We ran HSE06 with spin–orbit coupling on BaCu2GeS3Se [No. 1] and found that its intrinsic electron or hole concentration at 900 K is 1.9e+15 per cm³. We ran r2SCAN on GeO4Ti [No. 119] and found that its mean atomic volume is 11.0 Å^3/atom. We ran r2SCAN with spin–orbit coupling on conduction electrons in Ba3C3CoN3 [No. 176] (remark: The undoped crystal's own electrons and holes change the coefficient by 10 μV/K or more up to 10¹⁸ per cm³ at 600 K and up to 10¹⁹ at 900 K, and the second set's often at heavier doping and lower temperature too. Those values hang on the gap, and on giving electrons and holes the same relaxation time. r2SCAN usually makes a gap too narrow. HSE06 gives these bands a gap of 1.18 eV) and found that its absolute Seebeck coefficient S(T = 600 K) at doping level N = 1e+18 cm⁻³ is -570 μV K⁻¹, its absolute Seebeck coefficient S(T = 600 K) at doping level N = 1e+19 cm⁻³ is -386 μV K⁻¹, its absolute Seebeck coefficient S(T = 600 K) at doping level N = 1e+20 cm⁻³ is -198 μV K⁻¹ and its absolute Seebeck coefficient S(T = 600 K) at doping level N = 1e+21 cm⁻³ is -69 μV K⁻¹. We ran r2SCAN with spin–orbit coupling on conduction electrons in double perovskite La2NaO6Ta and found that its absolute Seebeck coefficient S(T = 600 K) at doping level N = 1e+18 cm⁻³ is -764 μV K⁻¹, its absolute Seebeck coefficient S(T = 600 K) at doping level N = 1e+19 cm⁻³ is -565 μV K⁻¹, its absolute Seebeck coefficient S(T = 600 K) at doping level N = 1e+20 cm⁻³ is -367 μV K⁻¹ and its absolute Seebeck coefficient S(T = 600 K) at doping level N = 1e+21 cm⁻³ is -174 μV K⁻¹. We ran r2SCAN+rVV10 on CaSn2O3 (calcium tin oxide) [No. 62] (calculated at 300 K) and found that its a-axis lattice thermal conductivity of a single 100 nm grain is 6.5 W m-1 K-1, its phonon thermal conductivity in the b direction inside one 100 nm grain is 1.1 W m-1 K-1 and its c-axis lattice thermal conductivity of a single 100 nm grain is 2.9 W m-1 K-1. We ran r2SCAN and r2SCAN+rVV10 on NaScCl4 (sodium scandium chloride) [No. 60] and found that its frequency of the highest polar LO mode is 387 cm⁻¹. When BaCu2Sb2 (barium copper antimonide) [No. 129] is calculated with r2SCAN, the resistivity temperature coefficient α at 300 K is 0.35 % per K, the 77 K resistivity is 3.6 uOhm cm, the electrical resistivity ρ at 300 K of a 8 nm wire oriented along the most favourable of the three axes is 34 uOhm cm, the current-weighted MFP at 300 K is 12 nm, the Drude scattering time τ at 300 K is 13 fs and the electronic thermal conductivity LσT at 300 K (Wiedemann–Franz) is 41 W m-1 K-1. We ran HSE06 on holes in rock-salt ErSb [Fm-3m] and found that its absolute Seebeck coefficient S(T = 600 K) at doping level N = 1e+18 cm⁻³ is -9 μV K⁻¹, its absolute Seebeck coefficient S(T = 600 K) at doping level N = 1e+19 cm⁻³ is -9 μV K⁻¹, its absolute Seebeck coefficient S(T = 600 K) at doping level N = 1e+20 cm⁻³ is -8 μV K⁻¹ and its absolute Seebeck coefficient S(T = 600 K) at doping level N = 1e+21 cm⁻³ is 8 μV K⁻¹. We ran r2SCAN on Cu3POSe3 [Cm] and found that its elastic constant C11 is 73.9 GPa, its elastic constant C12 is 32.2 GPa, its elastic constant C13 is 35.9 GPa, its elastic constant C22 is 119 GPa, its elastic constant C23 is 45.1 GPa and its elastic constant C33 is 73.9 GPa. We ran r2SCAN+rVV10 on BaMgPSbSr [No. 36] and found that its square root of the per-axis mean-square displacement (MSD) of Ba at 298 K is 0.111 Å, its square root of the per-axis mean-square displacement (MSD) of Sr at 298 K is 0.103 Å, its square root of the per-axis mean-square displacement (MSD) of Mg at 298 K is 0.106 Å, its square root of the per-axis mean-square displacement (MSD) of Sb at 298 K is 0.097 Å and its square root of the per-axis mean-square displacement (MSD) of P at 298 K is 0.103 Å. When double perovskite CoFeLa2O6 [No. 148] is calculated with r2SCAN+U, the square root of the per-axis mean-square displacement (MSD) of La at 0 K is 0.033 Å, the square root of the per-axis mean-square displacement (MSD) of Co at 0 K is 0.033 Å, the square root of the per-axis mean-square displacement (MSD) of Fe at 0 K is 0.036 Å and the square root of the per-axis mean-square displacement (MSD) of O at 0 K is 0.058 Å. When Ca2InN [Cmcm] is calculated with r2SCAN, the superconducting Tc (mu* = 0.10) is 3.5 K and the superconducting Tc (mu* = 0.16) is 2.3 K. We ran r2SCAN with spin–orbit coupling on hole transport in H6Li2O6Pt [No. 147] (remark: The holes are so heavy that they may hop rather than move in bands, which the calculation assumes) and found that its absolute Seebeck coefficient S(T = 600 K) at doping level N = 1e+18 cm⁻³ is 841 μV K⁻¹, its absolute Seebeck coefficient S(T = 600 K) at doping level N = 1e+19 cm⁻³ is 643 μV K⁻¹, its absolute Seebeck coefficient S(T = 600 K) at doping level N = 1e+20 cm⁻³ is 444 μV K⁻¹ and its absolute Seebeck coefficient S(T = 600 K) at doping level N = 1e+21 cm⁻³ is 242 μV K⁻¹. We ran r2SCAN+rVV10 on Ba5SnTe6 [C2/m] and found that its vibrational contribution to the free energy at 50 K is 13 meV atom⁻¹, its vibrational contribution to the free energy at 100 K is 3 meV atom⁻¹, its vibrational contribution to the free energy at 200 K is -32 meV atom⁻¹, its vibrational contribution to the free energy at 298 K is -80 meV atom⁻¹, its vibrational contribution to the free energy at 600 K is -269 meV atom⁻¹ and its vibrational contribution to the free energy at 1000 K is -581 meV atom⁻¹. We ran r2SCAN with spin–orbit coupling on PtSnS4 (platinum tin sulfide) [No. 10] (remark: The undoped crystal's own electrons and holes change the coefficient by 10 μV/K or more up to 10¹⁸ per cm³ at 900 K, and the second set's often at heavier doping and lower temperature too. Those values hang on the gap, and on giving electrons and holes the same relaxation time. r2SCAN usually makes a gap too narrow. HSE06 gives these bands a gap of 1.82 eV) and found that its S (undoped, 600 K) is -228 μV K⁻¹ and its S (undoped, 900 K) is -160 μV K⁻¹. When Ba2YAlTe5 (barium yttrium aluminum telluride) [No. 36] is calculated with r2SCAN+rVV10, the calculated smallest direct gap is 1.43 eV and the bandgap calculated with spin–orbit coupling (SOC) is 1.13 eV.